With r2SCAN+D4, we obtain for a neutral Cu interstitial in FrLiPo (P4/nmm) (24-atom cell, from the pure elements) a formation enthalpy of 3.46 eV.

With PBEsol, we obtain for neutral Mn on the Yb site (Mn_Yb) in spinel MnSe4Yb2 (supercell size: 28 atoms, reference: pure elements) (remark: doubtful) a formation enthalpy of 2.95 eV.

Calculations on neutral In on the Ga site (In_Ga) in ordered In0.75Ga0.25P0.5Sb0.5 (R3m, No. 160) (supercell size: 32 atoms, reference: pure elements) with r2SCAN+D3(BJ) yield a formation enthalpy of 0.27 eV.

Calculations on a neutral Cs interstitial in CsRbH2 (P4/mmm) (32-atom cell, from the pure elements) with MACE-MPA-0 (machine-learned potential) yield a formation enthalpy of 2.94 eV.

Calculations on a neutral vacancy on the Ga sublattice (V_Ga) (site 1 of 2) in Al4Ga2InP7 (Imm2, No. 44) (supercell size: 28 atoms, reference: pure elements) with PBEsol yield a formation enthalpy of 3.06 eV.

With HSE06, we obtain for a neutral P-on-As antisite (site 1 of 4) in In2GaPAs2 (Pm) (24-atom cell, from the pure elements) (remark: doubtful: it includes the strain energy of another functional's geometry) a formation enthalpy of 0.03 eV.

With r2SCAN+D3(BJ), we obtain for neutral S on the W site (S_W) (site 1 of 2) in MoS8TaW2 (P1, No. 1) (supercell size: 24 atoms, reference: pure elements) a formation enthalpy of 4.84 eV.

With LDA, we obtain for a neutral vacancy on the La sublattice (V_La) in Al3La2Zn5 (P-4m2, No. 115) (supercell size: 40 atoms, reference: pure elements) (remark: doubtful: it includes the strain energy of another functional's geometry) a formation enthalpy of 4.25 eV.

With PBEsol, we obtain for a neutral vacancy on the Rh sublattice (V_Rh) (next to 4 Ga and 4 Sc) in Ga3Rh4Sc (Pmmm, No. 47) (supercell size: 32 atoms, reference: pure elements) a formation enthalpy of 1.71 eV.

Calculations on a neutral vacancy on the N sublattice (V_N) (next to 3 Nb and 3 Y) in N2NbY (Pnma, No. 62) (supercell size: 32 atoms, reference: pure elements) with HSE06 (remark: doubtful: it includes the strain energy of another functional's geometry) yield a formation enthalpy of 3.01 eV.

Calculations on a neutral Al interstitial (Al_i) in AlHg2LiSe4 (I-4, No. 82) (supercell size: 40 atoms, reference: pure elements) with PET-OMat-S+D3(BJ) (machine-learned potential) yield a formation enthalpy of 0.91 eV.

Calculations on a neutral vacancy on the Sc sublattice (V_Sc) in InSc (P4/mmm, No. 123) (32-atom host supercell, Sc-rich regime) with PBEsol yield a formation enthalpy of 1.54 eV.

With AM05, we obtain for a neutral Co vacancy in CoPdSi4 (R-3m) (24-atom cell, from the pure elements) (remark: doubtful: it includes the strain energy of another functional's geometry) a formation enthalpy of 3.09 eV.

With PBEsol, we obtain for a neutral vacancy on the Cs sublattice (V_Cs) in C6Cs2FeN6Ni (Fm-3m, No. 225) (supercell size: 32 atoms, reference: pure elements) a formation enthalpy of 4.00 eV.

Calculations on neutral Ir on the Rh site (Ir_Rh) in B4Ir3Pu2Rh3 (P6/mmm, No. 191) (supercell size: 24 atoms, reference: pure elements) with LDA (remark: doubtful: it includes the strain energy of another functional's geometry) yield a formation enthalpy of 0.09 eV.

Calculations on a neutral vacancy on the I sublattice (V_I) (6-fold site) in Ba4BiI5 (Immm, No. 71) (supercell size: 30 atoms, reference: pure elements) with WC (remark: doubtful: it includes the strain energy of another functional's geometry) yield a formation enthalpy of 4.69 eV.

Calculations on a neutral Zr interstitial (Zr_i) in Cu2Ga3Zr2 (P21/m, No. 11) (supercell size: 28 atoms, reference: pure elements) with SOGGA (remark: doubtful: it includes the strain energy of another functional's geometry) yield a formation enthalpy of 2.36 eV.

Calculations on neutral Bi on the Ti site (Bi_Ti) (site 2 of 2) in BiC2GeTi4 (P-6m2, No. 187) (supercell size: 32 atoms, reference: pure elements) with PBEsol yield a formation enthalpy of 5.76 eV.

Calculations on a neutral vacancy on the Ni sublattice (v_Ni) (site 2 of 3) in Ni5V (Cmmm, No. 65) (36-atom host supercell, Ni-rich regime) with HSE06 (remark: doubtful: it includes the strain energy of another functional's geometry) yield a formation enthalpy of 1.50 eV.

Calculations on a neutral vacancy on the In sublattice (V_In) in Ag2Au3In (P-6m2, No. 187) (supercell size: 24 atoms, reference: pure elements) with MS-PBEl (remark: doubtful: it includes the strain energy of another functional's geometry) yield a formation enthalpy of 0.01 eV.

With HSE06, we obtain for neutral Te on the Se site (Te_Se) (site 4 of 4) in Pb6SSe4Te (P1, No. 1) (supercell size: 36 atoms, reference: pure elements) (remark: doubtful: it includes the strain energy of another functional's geometry) a formation enthalpy of 0.50 eV.

With r2SCAN, we obtain for a neutral vacancy on the Ni sublattice (V_Ni) in Co2NiSi5Ti (P3m1, No. 156) (supercell size: 36 atoms, reference: pure elements) a formation enthalpy of 2.80 eV.

With SOGGA, we obtain for a neutral vacancy on the Cd sublattice (V_Cd) in CdGeIn2O6 (R3, No. 146) (supercell size: 40 atoms, reference: pure elements) (remark: doubtful: it includes the strain energy of another functional's geometry) a formation enthalpy of 4.85 eV.

Calculations on a neutral Pb interstitial (Pb_i) in Pb5S5SnTe (Cm, No. 8) (supercell size: 36 atoms, reference: pure elements) with rev-vdW-DF2 (remark: doubtful: it includes the strain energy of another functional's geometry) yield a formation enthalpy of 1.54 eV.